According to optB86b-vdW, a bilayer of HfSSe (S-Hf-Se from the bottom) on HfSSe (Se-Hf-S from the bottom) in AcB CbA stacking (bottom-up stacking notation, uppercase anions) (remark: not checked against measurements) has an ω_shear (rigid layers) of 9.2 cm-1 and a wavenumber of the rigid-layer breathing mode of 27.8 cm-1. At the optB86b-vdW level, a bilayer of H-MoSTe (S-Mo-Te from the bottom) on H-MoSTe (Te-Mo-S from the bottom) in AbA BaB stacking (bottom-up stacking notation, uppercase anions) (remark: not checked against measurements) shows an ω_shear (rigid layers) of 14.8 cm-1 and a wavenumber of the rigid-layer breathing mode of 31.8 cm-1.